DFT results

ωB97M-V/SMD//B3LYP-D4 run on Si–H cleavage of SiH3-H by F⁻ (in water), 3 extra explicit H2O, [etchant] = 1 M, associative pathway (remark: this method missed its lab check; the change with temperature is unreliable) finished: largest free energy barrier at 80 °C measured from the reactants or any preceding minimum = 116.6 kJ/mol, log10 k (Eyring, per bond, k in s⁻¹, 80 °C, 1 M etchant) = -4.4
ωB97M-V/SMD//B3LYP-D4 run on the aqueous cleavage of the Si-O bond of SiF3-OB(OH)3⁻ (a cluster model of borosilicate glass) by water (helped by H3PO4), 3 further explicit waters, etchant at 1 mol/L, associative path (remark: this method missed its lab check; the change with temperature is unreliable) finished: largest free energy barrier at 80 °C measured from the reactants or any preceding minimum = 38.2 kJ/mol, log10 k (Eyring, per bond, k in s⁻¹, 80 °C, 1 M etchant) = 7.2, largest free energy barrier at 160 °C measured from the reactants or any preceding minimum = 58.1 kJ/mol, log10 k (Eyring, per bond, k in s⁻¹, 160 °C, 1 M etchant) = 5.9
ωB97M-V/SMD//B3LYP-D4 run on Si(CH3)2(OH)–OSiH3 + HF·H3O⁺ (aqueous Si–O cleavage, low-k OSG cluster model), 3 more waters included explicitly, 1 mol dm⁻³ etchant with its components already associated, proceeds directly with no adduct (remark: this method missed its lab check; the change with temperature is unreliable) finished: largest free energy barrier at 80 °C measured from the reactants or any preceding minimum = 90.8 kJ/mol, log10 of the per-bond transition state theory rate in s⁻¹ at 80 °C with 1 M preformed etchant complex = -0.6
ωB97M-V/SMD//B3LYP-D4 run on HO2⁻-induced Si–O scission in Si(OH)2F-OSi(OH)3 (a cluster mimicking SiO2) in aqueous medium via a pathway that preserves the reagent's O–O bond, 3 extra explicit H2O, [etchant] = 1 M, associative pathway (remark: this method missed its lab check; the change with temperature is unreliable) finished: largest free energy barrier at 80 °C measured from the reactants or any preceding minimum = 55.1 kJ/mol, log10 k (Eyring, per bond, k in s⁻¹, 80 °C, 1 M etchant) = 4.7
ωB97M-V/SMD//B3LYP-D4 run on the aqueous cleavage of the Ga-O bond of Ga(OH)2(H2O)-OGa(OH)2(H2O) (a cluster model of Ga2O3) by H3PO4, 3 further explicit waters, etchant at 1 mol/L, a path on which the metal first binds the new group (remark: this method missed its lab check; the change with temperature is unreliable; the metal has fewer neighbors than in many solids, so may react far more easily than its film; the metal may hold too few waters; ωB97M-V's barriers on metals are below measured ones; forms with a further bridge, which can be much lower, were left out) finished: largest free energy barrier at 80 °C measured from the reactants or any preceding minimum = 35.5 kJ/mol, log10 k (Eyring, per bond, k in s⁻¹, 80 °C, 1 M etchant) = 7.6, largest free energy barrier at 160 °C measured from the reactants or any preceding minimum = 40.6 kJ/mol, log10 k (Eyring, per bond, k in s⁻¹, 160 °C, 1 M etchant) = 8.1
ωB97M-V/SMD//B3LYP-D4 run on wet-chemical step in which aqueous OH⁻ breaks the Si-F bond on post-halogen-etch silicon (modeled as the cluster Si(SiH3)3-F), no further explicit waters, etchant at 1 mol/L, associative path (remark: this method missed its lab check; the change with temperature is unreliable; with so few waters the separated reactants lie too high, so the etchant seems too reactive) finished: largest free energy barrier at 80 °C measured from the reactants or any preceding minimum = 31.3 kJ/mol, log10 k (Eyring, per bond, k in s⁻¹, 80 °C, 1 M etchant) = 8.2
ωB97M-V/SMD//B3LYP-D4 run on the aqueous cleavage of the Si-O bond of SiF3-OSi(OH)3 (a cluster model of SiO2) by HF, 3 further explicit waters, etchant at 1 mol/L, associative path (remark: this method missed its lab check; the change with temperature is unreliable) finished: largest free energy barrier at 80 °C measured from the reactants or any preceding minimum = 34.9 kJ/mol, log10 k (Eyring, per bond, k in s⁻¹, 80 °C, 1 M etchant) = 7.7
ωB97M-V/SMD//B3LYP-D4 run on wet-etch step in which aqueous HF2⁻ cleaves the Ge-H bond of the Ge cluster model GeH(GeH3)2-H, adduct-free direct pathway, 1 M etchant, 3 added explicit waters (remark: this method missed its lab check; the change with temperature is unreliable; ωB97M-V's barriers for Ge and SiGe are far above those from measured etch rates) finished: largest free energy barrier at 80 °C measured from the reactants or any preceding minimum = 142.9 kJ/mol, log10 k (Eyring, per bond, k in s⁻¹, 80 °C, 1 M etchant) = -8.3
ωB97M-V/SMD//B3LYP-D4 run on Si–Si bond rupture in aqueous medium with OH⁻ as the etching species (silicon represented by the cluster Si(OH)3–SiH3), 4 extra explicit H2O, [etchant] = 1 M, associative pathway (remark: this method missed its lab check; the change with temperature is unreliable) finished: largest free energy barrier at 80 °C measured from the reactants or any preceding minimum = 54.1 kJ/mol, log10 k (Eyring, per bond, k in s⁻¹, 80 °C, 1 M etchant) = 4.9
ωB97M-V/SMD//B3LYP-D4 run on the aqueous cleavage of the Si-N bond of SiF3-NH2 (a cluster model of silicon nitride) by HF2⁻, 3 further explicit waters, etchant at 1 mol/L, associative path (remark: this method missed its lab check; the change with temperature is unreliable; another path, with a much lower barrier, may be taken instead; ωB97M-V's Si-N barriers are far below those from measured etch rates) finished: largest free energy barrier at 80 °C measured from the reactants or any preceding minimum = 46.2 kJ/mol, log10 k (Eyring, per bond, k in s⁻¹, 80 °C, 1 M etchant) = 6.0
ωB97M-V/SMD//B3LYP-D4 run on the aqueous cleavage of the Si-Br bond of Si(SiH3)3-Br (a cluster model of silicon after a halogen's etch) by HF, 2 further explicit waters, etchant at 1 mol/L, associative path (remark: this method missed its lab check; the change with temperature is unreliable) finished: largest free energy barrier at 80 °C measured from the reactants or any preceding minimum = 53.9 kJ/mol, log10 k (Eyring, per bond, k in s⁻¹, 80 °C, 1 M etchant) = 4.9
ωB97M-V/SMD//B3LYP-D4 run on Si–N bond cleavage by aqueous NH2O⁻ in the silicon nitride cluster model Si(NHSiH3)2(OH)-NHSiH3, 3 extra explicit H2O, [etchant] = 1 M, associative pathway (remark: this method missed its lab check; the change with temperature is unreliable; ωB97M-V's Si-N barriers are far below those from measured etch rates) finished: largest free energy barrier at 80 °C measured from the reactants or any preceding minimum = 51.5 kJ/mol, log10 k (Eyring, per bond, k in s⁻¹, 80 °C, 1 M etchant) = 5.3
ωB97M-V/SMD//B3LYP-D4 run on Y-O bond breaking by HF(aq) in Y2O3 modeled as an YCl2(H2O)-OY(OH)2(H2O) cluster, 1 M etchant, 3 more waters treated explicitly, bond from the metal to the incoming group forms first (remark: this method missed its lab check; the change with temperature is unreliable; the metal has fewer neighbors than in many solids, so may react far more easily than its film; the metal may hold too few waters; ωB97M-V's barriers on metals are below measured ones; forms with a further bridge, which can be much lower, were left out) finished: largest free energy barrier at 80 °C measured from the reactants or any preceding minimum = 46.9 kJ/mol, log10 k (Eyring, per bond, k in s⁻¹, 80 °C, 1 M etchant) = 5.9
ωB97M-V/SMD//B3LYP-D4 run on the aqueous cleavage of the In-O bond of In(OH)2(H2O)-OGa(OH)2(H2O) (a cluster model of an oxide of In, Ga, Zn or Sn, such as IGZO or ITO) by F⁻, 3 further explicit waters, etchant at 1 mol/L, a path on which the metal first binds the new group (remark: this method missed its lab check; the change with temperature is unreliable; the metal has fewer neighbors than in many solids, so may react far more easily than its film; the metal may hold too few waters; ωB97M-V's barriers on metals are below measured ones; forms with a further bridge, which can be much lower, were left out) finished: largest free energy barrier at 80 °C measured from the reactants or any preceding minimum = 30.7 kJ/mol, log10 k (Eyring, per bond, k in s⁻¹, 80 °C, 1 M etchant) = 8.3
ωB97M-V/SMD//B3LYP-D4 run on aqueous cleavage of the Sn-O bond of Sn(OH)3-OGa(OH)2(H2O) (a cluster model of an oxide of In, Ga, Zn or Sn, such as IGZO or ITO) by HF2⁻, 1 M etchant, 3 more waters treated explicitly, bond from the metal to the incoming group forms first (remark: this method missed its lab check; the change with temperature is unreliable; the metal has fewer neighbors than in many solids, so may react far more easily than its film; the metal may hold too few waters; ωB97M-V's barriers on metals are below measured ones; forms with a further bridge, which can be much lower, were left out) finished: largest free energy barrier at 80 °C measured from the reactants or any preceding minimum = 44.3 kJ/mol, log10 k (Eyring, per bond, k in s⁻¹, 80 °C, 1 M etchant) = 6.3
ωB97M-V/SMD//B3LYP-D4 run on oxidation of the Ge–H bond in the germanium cluster model GeH(GeH3)2-H by HO2⁻ in water, single-step oxidation in 1 M etchant, 2 extra water molecules treated explicitly (remark: this method missed its lab check; the change with temperature is unreliable; B3LYP-D4 and ωB97M-V disagree, so the saddle may be misplaced; probably too high, as this functional overestimates saddles with a long O-O bond; ωB97M-V's barriers for Ge and SiGe are far above those from measured etch rates) finished: largest free energy barrier at 80 °C measured from the reactants or any preceding minimum = 150.1 kJ/mol, log10 k (Eyring, per bond, k in s⁻¹, 80 °C, 1 M etchant) = -9.3